Calculated properties

Compound; Space group; Case; Functional; Remark; Result
hydroxylated α-cristobalite SiO2(101) (single silanols, 4.9 OH/nm²); -; "band of the rock of CH3 bonded to Si (mixed with the antisymmetric Si-C stretch of CH3 bonded to Si; the 3rd highest in wavenumber of 3 such; one mode per cell) at the reacting site after the step O-H* + SiMe3(OEt) → O-SiMe2(OEt)* + CH4, 1.6 nm² cell"; r2SCAN+rVV10; "such values missed their lab check in r2SCAN+rVV10; the product may have lower forms"; "harmonic wavenumber 691 cm-1; harmonic wavenumber with D in place of H 550 cm-1"
clean Ru(0001); -; band of the wag of CH2 bonded to C and three Ru (one mode per cell) at the reacting site before the step ZnEt* → Zn* + Et* (earlier: ZnEt2 dissociates at its bond to Et), 1.0 nm² cell; rev-vdW-DF2; such values missed their lab check in r2SCAN+rVV10; harmonic wavenumber 1355 cm-1
clean Mo(110); -; "band of the rock of CH3 bonded to three Mo (the higher in wavenumber of 2 such; one mode per cell) at the reacting site after the step NMe2* → NMe* + CH3* (earlier: NMe2 is adsorbed alone), 1.1 nm² cell"; r2SCAN+rVV10; "such values missed their lab check in r2SCAN+rVV10; the product may have lower forms"; "harmonic wavenumber 577 cm-1; harmonic wavenumber with D in place of H 431 cm-1"
HfSiO4; I4_1/amd, No. 141; P_Si-Si_Hf associate, charge -1, C1 symmetry, local vibrational mode: the only one, mainly a stretch of O-P; r²SCAN; "its lab check passed, but had no case like this; may lie within the host's longitudinal optical band"; "harmonic wavenumber 1177 cm-1; harmonic wavenumber (¹⁸O in place of ¹⁶O at an O 1.50 Å from the defect's P) 1155 cm-1"
ferroelectric orthorhombic HfO2; -; Si_Hf-O_i associate, charge -2, at a 3-fold site of O, C1 symmetry, local vibrational mode: the 2nd highest of 3 found about its light atoms, mostly of atoms other than the defect's Si and O; RPBE at r2SCAN's lattice; "its lab check passed, but had no case like this; may lie within the host's longitudinal optical band"; harmonic wavenumber 819 cm-1
Si(110) surface with all other sites capped by H; -; band of the Ge-Si stretch of SiH2 bonded to Cl and Ge (one mode per cell) at the reacting site before the step SiH2Cl* → SiH* + HCl(g) (at two bonded surface atoms (Ge-SiH2Cl and Ge-H)), 1.3 nm² cell; rev-vdW-DF2; less sure, as it couples to atoms that were held; harmonic wavenumber 324 cm-1
GaN(10-10) slab with a single H adsorbed on every top-layer N and a single NH2 on every top-layer Ga; -; band of the N-H stretch of weakly hydrogen-bonded NH bonded to three Ga (one mode per cell) at the reacting site after the step N-H* + SiMe3(NMe2) → N-SiMe3* + HNMe2, 1.0 nm² cell; GGA-PBEsol; "another conformer than in r2SCAN+rVV10; the product may have lower forms"; harmonic wavenumber 3269 cm-1
corundum (Al2O3); -; C_O-N_O associate, charge +2, C1 symmetry, local vibrational mode: the highest of 2, shared by the defect's C and N; r²SCAN; its lab check passed, but had no case like this; "harmonic wavenumber 1120 cm-1; harmonic wavenumber (¹⁵N in place of ¹⁴N at the defect's N) 1105 cm-1; harmonic wavenumber (¹³C in place of ¹²C at the defect's C) 1097 cm-1"
pristine Ge(100) in the p(2×2) asymmetric-dimer structure; -; "band of the C-H stretch of CH3 bonded to N (the higher in wavenumber of 2 such; one mode per cell) at the reacting site after the step Hf(NEtMe)4 → Hf(NEtMe)3* + NEtMe*, 1.3 nm² cell"; GGA-PBEsol; "another conformer than in r2SCAN+rVV10; the product may have lower forms"; harmonic wavenumber 2834 cm-1
a-InGaZnO4 (6.9 OH/nm²); -; band of the O-H stretch of OH bonded to Al and In (one mode per cell) at the reacting site before the step O-H* + O-AlMe2* → (O)2AlMe* + CH4 (earlier: AlMe3 monomer binds at O-H and loses Me as CH4), 1.2 nm² cell; rev-vdW-DF2; "such values missed their lab check in r2SCAN+rVV10; one small patch, and a learned potential made the glass"; harmonic wavenumber 3704 cm-1
NH2/NH-terminated β-Si3N4(0001) (6.0 NH2 nm⁻², 6.0 NH nm⁻²); -; "band of the wag of NH2 bonded to Mo (mixed with the torsion of NH2 bonded to Mo; one mode per cell) at the reacting site after the step N-MoF5* + NH3 → N-MoF4(NH2)* + HF (earlier: MoF6 binds at N-H and loses F as HF; one surface proton had also moved), 1.5 nm² cell"; GGA-PBEsol; "such values missed their lab check in r2SCAN+rVV10; the product may have lower forms"; harmonic wavenumber 626 cm-1
rutile GeO2; P42/mnm; Al on Ge's site next to N on O's site, charge +4, C1 symmetry, local vibrational mode: the 4th highest of 4 found about its light atoms, mainly a stretch of O-Al; r²SCAN; "its lab check passed, but had no case like this; the defect has a further local mode, which wasn't calculated; further local modes may be missing; may lie within the host's longitudinal optical band"; harmonic wavenumber 886 cm-1
bare Ir(111); -; band of the antisymmetric C-H stretch of CH3 bonded to Ir (2 modes per cell) at the reacting site before the step Me* → CH2* + H* (earlier: Me is adsorbed alone), 1.0 nm² cell; rev-vdW-DF2; such values missed their lab check in r2SCAN+rVV10; harmonic wavenumber (intensity-weighted mean) 3028 cm-1
TiN(111) with a full layer of O on the sites of the next N layer and H on one O in three; -; "band of the symmetric Ti-O stretch of O bonded to three Ti (the lower in wavenumber of 2 such; 7 modes per cell), 0.9 nm² cell"; rev-vdW-DF2; "such values missed their lab check in r2SCAN+rVV10; an idealized termination"; harmonic wavenumber (intensity-weighted mean) 527 cm-1